Simulation summary

| compound | system | method | remark | initial-state zinc 1s core-electron binding energy minus its mean value in the film without defects [eV] | defect-induced initial-state shift in the Zn 1s binding energy of the same atom [eV] |
|---|---|---|---|---|---|
| a-InGaZnO (In:Ga:Zn = 1:1:2) | Zn atom (neighbours O at 1.97, 2.03, 2.03, 2.12 and 2.31 Å; nearest metal Zn at 2.99 Å; 2.79 Å from the defect) at an O vacancy (charge +2; the missing O was bonded to 4 In; nearest metals In at 2.3 Å, In at 2.4 Å, In at 2.4 Å, Zn at 2.8 Å and In at 3.3 Å) | r2SCAN | not checked against measurements; a learned potential made the glass; includes a lasting rearrangement of the glass; without the cell's charged background, about 0.2 eV higher per unit of positive charge; with the core hole its sign may differ | 0.24 | -0.39 |
| amorphous In-Zn-O with In:Zn = 1:5 | Zn atom (neighbours O at 1.94, 2.00 and 2.02 Å; H at 1.61 Å; nearest metal In at 2.85 Å; 1.61 Å from the defect) at an O vacancy with one H 4.0 Å away (charge -1; as H on metal; the missing O was bonded to 4 Zn; the metals nearest to the vacant site are In at 1.9 Å, Zn at 2.0 Å, Zn at 2.0 Å, Zn at 2.0 Å and In at 3.2 Å) | r2SCAN | not checked against measurements; a learned potential made the glass; it may ionize in a larger cell; metals trap two of the electrons, and in HSE06 such forms are almost never as stable as charge +1; without the cell's charged background, about 0.2 eV higher per unit of positive charge; with the core hole its sign may differ | 0.24 | 0.23 |
| amorphous Ga-Zn-O with Ga:Zn = 1:5 | Zn atom (bonded to 3 O and 1 H; to 4 O without the defect; 1.67 Å from the defect) at interstitial H (charge -1; as H on metal; nearest metals Zn at 1.6 Å, Zn at 1.7 Å, Zn at 2.8 Å, Zn at 3.1 Å and Zn at 3.2 Å) | r2SCAN | not checked against measurements; a learned potential made the glass; usually not the lowest form at this charge; includes a lasting rearrangement of the glass; without the cell's charged background, about 0.2 eV higher per unit of positive charge; with the core hole its sign may differ | 0.46 | 0.31 |
| amorphous Ga-Zn-O with Ga:Zn = 1:2 | Zn atom (bonded to 4 O; 2.90 Å from the defect) at interstitial H (charge +1; as a hydroxyl; nearest metals Zn at 2.3 Å, Zn at 2.5 Å, Ga at 2.6 Å, Zn at 2.8 Å and Zn at 2.9 Å) | r2SCAN | not checked against measurements; a learned potential made the glass; without the cell's charged background, about 0.2 eV higher per unit of positive charge; with the core hole its sign may differ | 0.37 | 0.27 |
| amorphous In-Ga-Zn oxide (In:Ga:Zn = 3:2:1) | Zn atom (bonded to 5 O; 2.75 Å from the defect) at interstitial H (charge -1; as H on metal; nearest metals In at 1.8 Å, Ga at 2.5 Å, Zn at 2.7 Å, In at 3.0 Å and Ga at 3.1 Å) | r2SCAN | not checked against measurements; a learned potential made the glass; usually not the lowest form at this charge; without the cell's charged background, about 0.2 eV higher per unit of positive charge; with the core hole its sign may differ | -0.22 | -0.21 |
| amorphous In-Ga-Zn oxide (In:Ga:Zn = 2:1:2) | Zn atom (bonded to 4 O; 3.71 Å from the defect) at interstitial H (charge -1; as H on metal; nearest metals Zn at 1.6 Å, In at 2.1 Å, In at 2.6 Å, In at 3.0 Å and In at 3.4 Å) | r2SCAN | not checked against measurements; a learned potential made the glass; usually not the lowest form at this charge; without the cell's charged background, about 0.2 eV higher per unit of positive charge; with the core hole its sign may differ | -0.46 | -0.06 |
| amorphous In-Zn oxide (In:Zn = 1:2) | Zn atom (bonded to 4 O; 2.13 Å from the defect) at an O vacancy (charge +2; the missing O was bonded to 5 Zn; nearest metals Zn at 2.0 Å, Zn at 2.1 Å, Zn at 2.1 Å, Zn at 2.5 Å and Zn at 2.5 Å) | r2SCAN | not checked against measurements; a learned potential made the glass; includes a lasting rearrangement of the glass; without the cell's charged background, about 0.2 eV higher per unit of positive charge; with the core hole its sign may differ | 0.16 | -0.18 |
| amorphous In-Ga-Zn oxide (In:Ga:Zn = 1:2:1) | Zn atom (bonded to 4 O; 3.67 Å from the defect) at interstitial H (charge -1; as a hydroxyl; nearest metals Ga at 2.4 Å, Ga at 2.5 Å, In at 3.1 Å, Ga at 3.3 Å and Ga at 3.3 Å) | r2SCAN | not checked against measurements; a learned potential made the glass; metals trap two of the electrons, and in HSE06 such forms are almost never as stable as charge +1; includes a lasting rearrangement of the glass; without the cell's charged background, about 0.2 eV higher per unit of positive charge; with the core hole its sign may differ | -0.45 | -0.24 |